DFT results

When the reaction SiCl2N(CH3)2* → N(CH3)2* + SiCl2* on Si/Ti-terminated Ti5Si3(0001) is calculated with harmonic transition-state theory on r²SCAN+rVV10//rev-vdW-DF2 (remark: the same calculation in rev-vdW-DF2 missed its lab check on barriers; run without spin, with rev-vdW-DF2's change with spin added; the program warned about an electronic state), the log10 of the forward rate coefficient in s⁻¹ at 200 °C is -2.5, the log10 of the forward rate coefficient in s⁻¹ at 300 °C is 0.4, the log10 of the forward rate coefficient in s⁻¹ at 400 °C is 2.4 and the 300 °C reverse rate constant per site at unit coverages, log10(k/s⁻¹) is -1.8.
We ran harmonic transition-state theory on r²SCAN+rVV10//rev-vdW-DF2 on the reaction Rh(acac)(cod)* + O* → Rh(CH3C(O)CHC(CH2)O)(cod)* + OH* on Rh(211) precovered with 7.9 O per nm² (1.78 nm² cell, acac: acetylacetonate, cod: 1,5-cyclooctadiene) (remark: the same calculation in rev-vdW-DF2 missed its lab check on clean surfaces' barriers; the surface itself rearranges; the layer rearranges into a higher form than its reference, and a lower one may exist; the barrier may be too high, as the path starts above the reactants' lowest state; the slab's lower magnetic state isn't used; may be too fast, as any rise to the separated fragments isn't counted) and found that its log₁₀(k1/s⁻¹), forward step, per site with θ = 1 for each adsorbed reactant, T = 200 °C is -3.9, its log₁₀(k1/s⁻¹), forward step, per site with θ = 1 for each adsorbed reactant, T = 300 °C is -1.0 and its log₁₀(k1/s⁻¹), forward step, per site with θ = 1 for each adsorbed reactant, T = 400 °C is 1.0.
We ran harmonic transition-state theory on rev-vdW-DF2 on the surface reaction SiH(CH3)3* → Si(CH3)3* + H* over Ir(111) at a Me-amd coverage of 2.5 per nm² (1.61 nm² cell, Me-amd: N,N'-dimethylacetamidinate) (remark: this method missed its lab check on clean surfaces' barriers; the path may rise further; only an estimate, as no saddle converged; may be too fast, as any rise to the separated fragments isn't counted) and found that its log10 of the forward rate coefficient in s⁻¹ at 200 °C is 11.9, its log10 of the forward rate coefficient in s⁻¹ at 300 °C is 12.0, its log10 of the forward rate coefficient in s⁻¹ at 400 °C is 12.1 and its log10 γ (reaction probability per gas-phase collision with the surface, no blocking by the layer, 300 °C) is -0.2.
We ran harmonic transition-state theory on optB88-vdW//rev-vdW-DF2 on CHC(CH)O* → CHCO* + CH* on Al/Ru-terminated RuAl(110) (remark: the same calculation in rev-vdW-DF2 missed its lab check on barriers) and found that its log10 of the forward rate coefficient in s⁻¹ at 200 °C is 9.3, its log10 of the forward rate coefficient in s⁻¹ at 300 °C is 10.1, its log10 of the forward rate coefficient in s⁻¹ at 400 °C is 10.6 and its 300 °C reverse rate constant per site at unit coverages, log10(k/s⁻¹) is 4.2.
When the reaction MoH2(cyclo[CCHCHCHCH])(Cp)* → MoH2(Cp)* + cyclo[CCHCHCHCH]* on Mo(111) is calculated with harmonic transition-state theory on r²SCAN+rVV10//rev-vdW-DF2 (remark: the same calculation in rev-vdW-DF2 missed its lab check on barriers; an adsorbate's ring lies on the surface, and has nearly left its metal), the log10 of the forward rate coefficient in s⁻¹ at 200 °C is 6.5, the log10 of the forward rate coefficient in s⁻¹ at 300 °C is 7.7 and the log10 of the forward rate coefficient in s⁻¹ at 400 °C is 8.4.
We ran harmonic transition-state theory on r²SCAN+rVV10//rev-vdW-DF2 on the reaction Co(Me-amd)2* → Co(CH3NC(CH2)NCH3)(Me-amd)* + H* on Si-terminated CoSi2(111) precovered with 2.7 N(CH3)2 per nm² (1.49 nm² cell, Me-amd: N,N'-dimethylacetamidinate) (remark: the same calculation in rev-vdW-DF2 missed its lab check on clean surfaces' barriers; an adsorbed state may be short-lived; may be too fast, as any rise to the separated fragments isn't counted; may be bound too weakly, as this method favours another spin) and found that its log10 of the forward rate coefficient in s⁻¹ at 200 °C is 7.4, its log10 of the forward rate coefficient in s⁻¹ at 300 °C is 8.4 and its log10 of the forward rate coefficient in s⁻¹ at 400 °C is 9.0.
We ran harmonic transition-state theory on RPBE//rev-vdW-DF2 on the reaction Ru(cod)(CO)3* → Ru(cod)(CO)2* + CO* on Ru(0001) precovered with 7.5 CO per nm² (1.59 nm² cell, cod: 1,5-cyclooctadiene) (remark: a ligand is bound by another atom than usual; may be too fast, as any rise to the separated fragments isn't counted; the reactant is unbound in this method, so this means little) and found that its log10 of the forward rate coefficient in s⁻¹ at 200 °C is 13.0, its log10 of the forward rate coefficient in s⁻¹ at 300 °C is 13.1 and its log10 of the forward rate coefficient in s⁻¹ at 400 °C is 13.1.
We ran harmonic transition-state theory on rev-vdW-DF2 on the elementary step ZrBr4(ads) + AlI2(ads) → AlBrI2(ads) + ZrBr3(ads) on Al-terminated D0_23 ZrAl3(110) (remark: this method missed its lab check on barriers; further bonds break past the saddle) and found that its log₁₀(k1/s⁻¹), forward step, per site with θ = 1 for each adsorbed reactant, T = 200 °C is 5.3, its log₁₀(k1/s⁻¹), forward step, per site with θ = 1 for each adsorbed reactant, T = 300 °C is 6.6, its log₁₀(k1/s⁻¹), forward step, per site with θ = 1 for each adsorbed reactant, T = 400 °C is 7.5 and its 300 °C reverse rate constant per site at unit coverages, log10(k/s⁻¹) is 10.1.
When the dissociation of Ta(CH3)Cl2* into Ta(CH3)Cl* and Cl* on N-terminated ε-TaN(10-11) is calculated with harmonic transition-state theory on RPBE//rev-vdW-DF2, the log10 of the forward rate coefficient in s⁻¹ at 200 °C is 8.8, the log10 of the forward rate coefficient in s⁻¹ at 300 °C is 9.4, the log10 of the forward rate coefficient in s⁻¹ at 400 °C is 9.8 and the 300 °C reverse rate constant per site at unit coverages, log10(k/s⁻¹) is 4.8.
We ran harmonic transition-state theory on RPBE//rev-vdW-DF2 on the reaction SiH4* → SiH3* + H* on Si-terminated TaSi2(10-12) precovered with 7.9 CH3O per nm² (1.53 nm² cell) (remark: the surface itself rearranges; the layer rearranges into a lower form than its reference; an adsorbed state may be short-lived; it may split as it lands; the layer has a lower arrangement that the search missed; counts from the reactant's rearranged layer; the top may be too high, as its layer is in a higher form than the reactant's; the search may have missed a lower arrangement of the layer; may include a further rebuilding of the surface; the reactant is unbound in this method, so this means little) and found that its log10 of the forward rate coefficient in s⁻¹ at 200 °C is -4.1, its log10 of the forward rate coefficient in s⁻¹ at 300 °C is -1.7 and its log10 of the forward rate coefficient in s⁻¹ at 400 °C is 0.1.
When CHCCHCHCHC* dissociation into CCHCHCHC* and CH* on Pt(111) is calculated with harmonic transition-state theory on r²SCAN+rVV10//rev-vdW-DF2 (remark: the same calculation in rev-vdW-DF2 missed its lab check on barriers), the log10 of the forward rate coefficient in s⁻¹ at 200 °C is 2.4, the log10 of the forward rate coefficient in s⁻¹ at 300 °C is 4.3, the log10 of the forward rate coefficient in s⁻¹ at 400 °C is 5.6 and the 300 °C reverse rate constant per site at unit coverages, log10(k/s⁻¹) is -2.5.
We ran harmonic transition-state theory on r²SCAN+rVV10//rev-vdW-DF2 on H transfer from adsorbed CHOH to the Mo/Si-terminated tetragonal MoSi2(110) surface to give COH* and H* (remark: the same calculation in rev-vdW-DF2 missed its lab check on barriers) and found that its log10 of the forward rate coefficient in s⁻¹ at 200 °C is 10.8, its log10 of the forward rate coefficient in s⁻¹ at 300 °C is 11.3, its log10 of the forward rate coefficient in s⁻¹ at 400 °C is 11.7 and its 300 °C reverse rate constant per site at unit coverages, log10(k/s⁻¹) is 6.2.
We ran harmonic transition-state theory on r²SCAN+rVV10//rev-vdW-DF2 on the reaction IrCl(CO)* → IrCl* + CO* on Al/Ir-terminated IrAl(110) precovered with 4.9 I per nm² (1.02 nm² cell) (remark: the same calculation in rev-vdW-DF2 missed its lab check on clean surfaces' barriers) and found that its log10 of the forward rate coefficient in s⁻¹ at 200 °C is -6.4, its log10 of the forward rate coefficient in s⁻¹ at 300 °C is -3.0, its log10 of the forward rate coefficient in s⁻¹ at 400 °C is -0.6 and its 300 °C reverse rate constant per site at unit coverages, log10(k/s⁻¹) is -6.1.
We ran harmonic transition-state theory on RPBE//rev-vdW-DF2 on H2(ads) → 2 H(ads) on Si-terminated NiSi2(111), Si precoverage 13.0 nm⁻² (simulation cell of 1.15 nm² in the surface plane) (remark: the surface itself rearranges) and found that its log10 of the forward rate coefficient in s⁻¹ at 200 °C is 2.6, its log10 of the forward rate coefficient in s⁻¹ at 300 °C is 3.9, its log10 of the forward rate coefficient in s⁻¹ at 400 °C is 4.7, its 300 °C reverse rate constant per site at unit coverages, log10(k/s⁻¹) is 2.1 and its reactive sticking coefficient at 300 °C (log10) is -8.6.
When the reaction Si2Cl6* → 2 SiCl3* on Co/Si-terminated CoSi(100) precovered with 1.3 iPr-amd per nm² (1.56 nm² cell, iPr-amd: N,N'-diisopropylacetamidinate) is calculated with harmonic transition-state theory on r²SCAN+rVV10//rev-vdW-DF2 (remark: the same calculation in rev-vdW-DF2 missed its lab check on clean surfaces' barriers; only an estimate, as no saddle converged; the slab's lower magnetic state isn't used; may be too fast, as any rise to the separated fragments isn't counted), the log10 of the forward rate coefficient in s⁻¹ at 200 °C is 7.5, the log10 of the forward rate coefficient in s⁻¹ at 300 °C is 8.4, the log10 of the forward rate coefficient in s⁻¹ at 400 °C is 9.0 and the log10 γ (reaction probability per gas-phase collision with the surface, no blocking by the layer, 300 °C) is 0.0.
We ran harmonic transition-state theory on r²SCAN+rVV10//rev-vdW-DF2 on the reaction Co(iPr-amd)* + O* → Co* + CH3CH(CH3)NC(CH3)(O)NCH(CH3)CH3* on Co(0001) (iPr-amd: N,N'-diisopropylacetamidinate) (remark: the same calculation in rev-vdW-DF2 missed its lab check on barriers; its magnetic state may differ from rev-vdW-DF2's; the path's real top is probably higher; only an estimate, as no saddle converged) and found that its log₁₀(k1/s⁻¹), forward step, per site with θ = 1 for each adsorbed reactant, T = 200 °C is -8.8, its log₁₀(k1/s⁻¹), forward step, per site with θ = 1 for each adsorbed reactant, T = 300 °C is -5.2, its log₁₀(k1/s⁻¹), forward step, per site with θ = 1 for each adsorbed reactant, T = 400 °C is -2.7 and its 300 °C reverse rate constant per site at unit coverages, log10(k/s⁻¹) is 4.5.
We ran harmonic transition-state theory on optB88-vdW//rev-vdW-DF2 on CH2CHNH2_ads → CHCHNH2_ads + H_ads on aluminum-terminated NiAl(100) (remark: the same calculation in rev-vdW-DF2 missed its lab check on barriers) and found that its log10 of the forward rate coefficient in s⁻¹ at 200 °C is 0.8, its log10 of the forward rate coefficient in s⁻¹ at 300 °C is 3.0, its log10 of the forward rate coefficient in s⁻¹ at 400 °C is 4.5, its 300 °C reverse rate constant per site at unit coverages, log10(k/s⁻¹) is -0.4 and its reactive sticking coefficient at 300 °C (log10) is 0.0.
When PtF6* ⟶ PtF5* + F* on a 17.7 nm⁻² Pt-precovered, Si-terminated PtSi(011) surface (b < a < c) (simulation cell of 1.58 nm² in the surface plane) is calculated with harmonic transition-state theory on RPBE//rev-vdW-DF2 (remark: may be too fast, as any rise to the separated fragments isn't counted), the log10 of the forward rate coefficient in s⁻¹ at 200 °C is 2.0, the log10 of the forward rate coefficient in s⁻¹ at 300 °C is 3.9, the log10 of the forward rate coefficient in s⁻¹ at 400 °C is 5.2 and the reactive sticking coefficient at 300 °C (log10) is 0.0.
When the reaction Ni(tmeda)Cl2* → Ni(CH3N(CH2)CH2CH2N(CH3)CH3)Cl2* + H* on Ni/Si-terminated NiSi(111) precovered with 2.6 H per nm² (1.54 nm² cell, tmeda: tetramethylethylenediamine) is calculated with harmonic transition-state theory on RPBE//rev-vdW-DF2 (remark: an adsorbed state may be short-lived; only an estimate, as no saddle converged; may be too fast, as any rise to the separated fragments isn't counted; may be bound too weakly, as this method favours another spin), the log10 of the forward rate coefficient in s⁻¹ at 200 °C is -11.1, the log10 of the forward rate coefficient in s⁻¹ at 300 °C is -6.8 and the log10 of the forward rate coefficient in s⁻¹ at 400 °C is -3.8.
When the reaction acac* → CH3CCHC(CH3)O* + O* on Al/Cu-terminated θ-CuAl2(101) (acac: acetylacetonate) is calculated with harmonic transition-state theory on RPBE//rev-vdW-DF2, the log10 of the forward rate coefficient in s⁻¹ at 200 °C is 0.3, the log10 of the forward rate coefficient in s⁻¹ at 300 °C is 2.3 and the log10 of the forward rate coefficient in s⁻¹ at 400 °C is 3.6.
We ran harmonic transition-state theory on RPBE//rev-vdW-DF2 on the reaction SiH3N(CH3)2* → SiH2N(CH3)2* + H* on Ru/Si-terminated CsCl-type RuSi(110) precovered with 3.1 PF3 per nm² (0.97 nm² cell) (remark: may be too fast, as any rise to the separated fragments isn't counted) and found that its log10 of the forward rate coefficient in s⁻¹ at 200 °C is 12.1, its log10 of the forward rate coefficient in s⁻¹ at 300 °C is 12.4, its log10 of the forward rate coefficient in s⁻¹ at 400 °C is 12.6 and its log10 γ (reaction probability per gas-phase collision with the surface, no blocking by the layer, 300 °C) is -4.8.
We ran harmonic transition-state theory on optB88-vdW//rev-vdW-DF2 on the CCHCHCHC* → CHCHC* + CHC* step on the ScSi(010) slab with Sc and Si in its terminating layer (bulk axis order c < a < b) (remark: the same calculation in rev-vdW-DF2 missed its lab check on barriers; a much lower path may exist) and found that its log10 of the forward rate coefficient in s⁻¹ at 200 °C is -3.6, its log10 of the forward rate coefficient in s⁻¹ at 300 °C is -0.6, its log10 of the forward rate coefficient in s⁻¹ at 400 °C is 1.5 and its 300 °C reverse rate constant per site at unit coverages, log10(k/s⁻¹) is 1.5.
We ran harmonic transition-state theory on RPBE//rev-vdW-DF2 on the reaction Mo(NH3)P(PF3)* → Mo(NH3)P* + PF3* on Mo/N-terminated β-Mo2N(001) (remark: only an estimate, as no saddle converged; further bonds break past the saddle) and found that its log10 of the forward rate coefficient in s⁻¹ at 200 °C is 10.6, its log10 of the forward rate coefficient in s⁻¹ at 300 °C is 10.9, its log10 of the forward rate coefficient in s⁻¹ at 400 °C is 11.2 and its 300 °C reverse rate constant per site at unit coverages, log10(k/s⁻¹) is 10.8.
When the reaction AlH2(EtCp)* → AlH2* + (EtCp)* on Al-terminated Ni2Al3(10-11) is calculated with harmonic transition-state theory on r²SCAN+rVV10//rev-vdW-DF2 (remark: the same calculation in rev-vdW-DF2 missed its lab check on barriers; an adsorbate's ring lies on the surface, and has nearly left its metal), the log10 of the forward rate coefficient in s⁻¹ at 200 °C is 8.1, the log10 of the forward rate coefficient in s⁻¹ at 300 °C is 9.4 and the log10 of the forward rate coefficient in s⁻¹ at 400 °C is 10.4.
When the elementary step SiHCl3* → SiHCl2* + Cl* on the Si termination of NbSi2(10-12) at 5.2 nm⁻² I precoverage (simulation cell of 1.53 nm² in the surface plane) is calculated with harmonic transition-state theory on rev-vdW-DF2 (remark: this method missed its lab check on clean surfaces' barriers; the surface itself rearranges), the log10 of the forward rate coefficient in s⁻¹ at 200 °C is -4.9, the log10 of the forward rate coefficient in s⁻¹ at 300 °C is -2.0 and the log10 of the forward rate coefficient in s⁻¹ at 400 °C is 0.0.
When the dissociation of adsorbed Al(CH3)2Cl into adsorbed Al(CH3)2 and Cl on CO-precovered Al/Co-terminated CoAl(110) (6.6 CO/nm²) (simulation cell of 0.91 nm² in the surface plane) is calculated with harmonic transition-state theory on rev-vdW-DF2 (remark: this method missed its lab check on clean surfaces' barriers; may be too fast, as any rise to the separated fragments isn't counted), the log10 of the forward rate coefficient in s⁻¹ at 200 °C is 5.8, the log10 of the forward rate coefficient in s⁻¹ at 300 °C is 7.0 and the log10 of the forward rate coefficient in s⁻¹ at 400 °C is 7.9.
We ran harmonic transition-state theory on RPBE//rev-vdW-DF2 on CH2CHCH_ads → CHCHCH_ads + H_ads on silicon-terminated Mo5Si3(110) and found that its log10 of the forward rate coefficient in s⁻¹ at 200 °C is 5.8, its log10 of the forward rate coefficient in s⁻¹ at 300 °C is 7.1, its log10 of the forward rate coefficient in s⁻¹ at 400 °C is 8.0 and its 300 °C reverse rate constant per site at unit coverages, log10(k/s⁻¹) is 6.3.